- RhCo2Ni (P3m1, No. 156), (11-20) facet, 7.7 Å film: HSE workfunction 4.20 eV